{"formula": "TaOCl2", "sg": "C2/m", "xc": "derived from perturbation theory for the dielectric response (r2SCAN)", "largest principal refractive index": 2.39, "largest principal Born charge of Ta [e]": 9.15}
{"formula": "NiSiSe", "sg": "Pca21", "xc": "derived from perturbation theory for the dielectric response (r2SCAN)", "largest principal refractive index": 4.89, "mean Born charge of Ni [e]": -2.83}
{"formula": "Ta3O7F", "sg": "Pmma", "xc": "derived from perturbation theory for the dielectric response (r2SCAN)", "largest principal refractive index": 2.36, "largest principal Born charge of Ta [e]": 9.76}
{"formula": "ZrS3", "sg": "P21/m", "xc": "derived from perturbation theory for the dielectric response (r2SCAN)", "largest principal refractive index": 2.88, "largest principal Born charge of Zr [e]": 5.68}
{"formula": "TlCuHfSe3", "sg": "Cmcm", "xc": "derived from perturbation theory for the dielectric response (r2SCAN)", "largest principal refractive index": 3.45, "largest principal Born charge of Hf [e]": 7.59}
{"formula": "NaPb2BiTe4", "sg": "P2/m", "xc": "derived from perturbation theory for the dielectric response (r2SCAN)", "largest principal refractive index": 5.24, "mean Born charge of Bi [e]": 9.32}
{"formula": "Cs2PtTe2", "sg": "Immm", "xc": "derived from perturbation theory for the dielectric response (r2SCAN)", "largest principal refractive index": 2.98, "mean Born charge of Pt [e]": 0.04}
{"formula": "TlYTe2", "sg": "R-3m", "xc": "derived from perturbation theory for the dielectric response (r2SCAN)", "largest principal refractive index": 3.04, "mean Born charge of Tl [e]": 2.25}
{"formula": "AgInS2", "sg": "R-3m", "xc": "derived from perturbation theory for the dielectric response (r2SCAN)", "largest principal refractive index": 3.14, "mean Born charge of In [e]": 3.80}
{"formula": "brannerite-type ZnV2O6", "xc": "derived from perturbation theory for the dielectric response (r2SCAN)", "largest principal refractive index": 2.50, "largest principal Born charge of V [e]": 6.83}
{"formula": "KSm2Sb3Se8", "sg": "Pnma", "xc": "derived from perturbation theory for the dielectric response (r2SCAN)", "largest principal refractive index": 4.16, "mean Born charge of Sb [e]": 5.37}
{"formula": "LiIn2Se3I", "sg": "Cm", "xc": "derived from perturbation theory for the dielectric response (r2SCAN)", "largest principal refractive index": 2.38, "mean Born charge of In [e]": 2.71}
{"formula": "VO2F", "sg": "Cc", "xc": "derived from perturbation theory for the dielectric response (r2SCAN)", "largest principal refractive index": 2.55, "largest principal Born charge of V [e]": 7.81}
{"formula": "Tl2PbSiTe4", "sg": "I-42m", "xc": "derived from perturbation theory for the dielectric response (r2SCAN)", "largest principal refractive index": 3.69, "mean Born charge of Tl [e]": 2.38}
{"formula": "ScPS4", "sg": "P-1", "xc": "derived from perturbation theory for the dielectric response (r2SCAN)", "largest principal refractive index": 2.55, "largest principal Born charge of Sc [e]": 4.24}
{"formula": "CsHf2Se3F3", "sg": "P-3", "xc": "derived from perturbation theory for the dielectric response (r2SCAN)", "largest principal refractive index": 2.64, "largest principal Born charge of Hf [e]": 6.89}